Calculated properties

According to DFT-r2SCAN, RhGe$_{2}$ (space group I4/mcm, no. 140) has a mean Rh Bader volume of 16.3 Å^3 and a mean Ge Bader volume of 15.4 Å^3.
According to DFT-r2SCAN, Ca$_{2}$Ag$_{5}$Zn$_{12}$ (space group R$\bar{3}$m, no. 166) has a volume of 17.0 Å³/atom.
According to r²SCAN+rVV10, C$_{14}$H$_{16}$CdI$_{2}$N$_{4}$O$_{2}$ (space group C2/c, no. 15) has a mean net atomic charge of N from Bader analysis of -1.34 e, a mean net atomic charge of H from Bader analysis of 0.13 e, a mean net atomic charge of Cd from Bader analysis of 0.97 e, a mean net atomic charge of C from Bader analysis of 0.42 e, a mean net atomic charge of O from Bader analysis of -1.24 e and a mean net atomic charge of I from Bader analysis of -0.53 e.
At the r²SCAN+rVV10 level, RbTlZn2Br6 (space group C2/c) shows an occupation n_4p per Rb atom of 6.0, a centroid of the occupied Rb 4p PDOS (E$_{VBM}$ = 0) of -9.49 eV, an occupation n_6s per Tl atom of 2.0, a centroid of the occupied Tl 6s PDOS (E$_{VBM}$ = 0) of -3.41 eV, an occupation n_6p per Tl atom of 0.8 and an occupation n_3d per Zn atom of 10.
At the r²SCAN shifted to the HSE06 gap level, CsAuSiH6 (space group P1) shows a direct optical absorption onset E$_{onset}$ at 1 μm⁻¹ of 4.91 eV, a computed onset energy in excess of the band gap E$_{g}$ of 0.07 eV, a direct optical absorption onset E$_{onset}$ at 10 μm⁻¹ of 5.11 eV, a direct-transition absorption coefficient α(589 nm) of 0.00 per μm and an ideal PCE at 0.5 μm absorber thickness (direct transitions only) of 0.0 %.
At the DFT-r2SCAN level, CaMgTl$_{2}$ (space group Fm$\bar{3}$m, no. 225) shows a computed electronic band gap E$_{g}$ with SOC included of 0.00 eV.
At the DFT-r2SCAN level, LiYbPd$_{2}$Sn$_{4}$ (space group Amm2, no. 38) shows a formation energy of -0.56 eV atom⁻¹.
At the DFT-r2SCAN level, Hf$_{2}$Ni$_{2}$Zn$_{3}$ (space group C2/m, no. 12) shows an elastic stiffness C44 of 103 GPa, an elastic stiffness C55 of 71.4 GPa, an elastic stiffness C66 of 57.3 GPa, an elastic stiffness C15 of -10.0 GPa, an elastic stiffness C25 of -3.8 GPa and an elastic stiffness C35 of 20.8 GPa.
At the DFT-r2SCAN level, Y$_{2}$Mo$_{3}$Ge$_{4}$ (space group P2$_{1}$/c, no. 14) shows a mean Y Bader volume of 14.7 Å^3, a mean Mo Bader volume of 17.4 Å^3 and a mean Ge Bader volume of 19.5 Å^3.
At the DFT-r2SCAN level, Ni$_{2}$IrS$_{4}$ (space group Imma, no. 74) shows a minimum Ni–S interatomic distance of 2.19 Å and a minimum Ir–S interatomic distance of 2.35 Å.
According to DFT-HSE06, NaLu(SeO$_{4}$)$_{2}$ (space group C2/m, no. 12) has a computed min. direct gap of 5.68 eV and a computed electronic band gap E$_{g}$ with SOC included of 5.66 eV.
According to DFT-HSE06, K$_{2}$AcPuO$_{6}$ (space group P2$_{1}$/c, no. 14) has a computed min. direct gap of 3.22 eV.
At the DFT-r2SCAN level, MgMnPdPt (space group I$\bar{4}$m2, no. 119) shows an absolute value of the nuclear quadrupole coupling constant of manganese of 12.2 MHz, a frequency of the uppermost Mn NQR line of 3.67 MHz, a principal EFG component V$_{zz}$ at the Pd site of 5.48 ×10²¹ V/m², an EFG asymmetry parameter η at the Pd site of 0.00, an absolute value of the nuclear quadrupole coupling constant of palladium of 87.4 MHz and a frequency of the uppermost Pd NQR line of 26.2 MHz.
At the DFT-r2SCAN level, Ta$_{6}$FeAs$_{2}$ (space group P$\bar{6}$2m, no. 189) shows a mean Ta Bader volume of 15.7 Å^3, a mean Fe Bader volume of 14.4 Å^3 and a mean As Bader volume of 19.3 Å^3.
At the DFT-r2SCAN level, FrNO2 (space group P3121) shows a volume of 21.4 Å³/atom.
According to DFT-r2SCAN, ScZr$_{5}$Ru$_{6}$ (space group Cmmm, no. 65) has an occupation n_3d per Sc atom of 1.8, an occupied Sc 3d band centre relative to E$_{F}$ of -2.30 eV, an occupation n_4d per Zr atom of 2.9, an occupied Zr 4d band centre relative to E$_{F}$ of -2.76 eV, an occupation n_4d per Ru atom of 7.4 and an occupied Ru 4d band centre relative to E$_{F}$ of -2.52 eV.
At the r²SCAN shifted to the HSE06 gap level, BiAlO$_{3}$ (space group Pmc2$_{1}$, no. 26) shows a direct optical absorption onset E$_{onset}$ at 1 μm⁻¹ of 4.07 eV, a computed onset energy in excess of the band gap E$_{g}$ of 0.47 eV, a direct optical absorption onset E$_{onset}$ at 10 μm⁻¹ of 4.77 eV, a direct-transition absorption coefficient α(589 nm) of 0.00 per μm and an ideal PCE at 0.5 μm absorber thickness (direct transitions only) of 0.0 %.
According to r²SCAN+rVV10, C$_{15}$H$_{15}$N$_{5}$O$_{2}$ (space group P$\bar{1}$, no. 2) has an occupation n_2p per C atom of 2.8, a centroid of the occupied C 2p PDOS (E$_{VBM}$ = 0) of -4.96 eV, an occupation n_1s per H atom of 0.7, a centroid of the occupied H 1s PDOS (E$_{VBM}$ = 0) of -5.76 eV, an occupation n_2p per O atom of 4.4 and a centroid of the occupied O 2p PDOS (E$_{VBM}$ = 0) of -3.91 eV.
At the r²SCAN+rVV10 level, RhS$_{2}$Br$_{12}$ (space group R$\bar{3}$m, no. 166) shows a mean Rh Bader volume of 14.2 Å^3, a mean S Bader volume of 17.2 Å^3 and a mean Br Bader volume of 35.1 Å^3.
At the r²SCAN+rVV10 level, RbAuTe (space group Pmma, no. 51) shows an a-axis hole mass m$_{h}$,a of 0.53 m_e, a b-axis hole mass m$_{h}$,b of 0.59 m_e and a hole eff. mass (c direction) of 0.76 m_e.
According to DFT-r2SCAN, Fe$_{2}$HfSn (space group Fm$\bar{3}$m, no. 225) has a logarithmic derivative of the magnetic moment with respect to volume of 1.61 and an incompressibility K of 130 GPa.
At the DFT-r2SCAN level, Y2Pt4Zn5 (space group Fmmm) shows a minimum Pt–Zn interatomic distance of 2.54 Å and a minimum Y–Pt interatomic distance of 3.01 Å.
At the DFT-r2SCAN level, Ti4CoNi (space group P4/mmm) shows an absorption cross section per unit volume of a small sphere in water from 400 to 700 nm of 13 μm²/μm³ and an absorption cross section per unit volume of a small sphere in water from 700 to 1350 nm of 4.3 μm²/μm³.
According to DFT-r2SCAN, Y$_{3}$BiS$_{6}$ (space group P2$_{1}$/m, no. 11) has an E$_{hull}$ of 24 meV per atom, an atomisation energy per atom of 5.13 eV atom⁻¹, a ρ$_{calc}$ of 4.62 g cm⁻³ and a ΔH$_{f}$ (incl. SOC) of -1.854 eV atom⁻¹.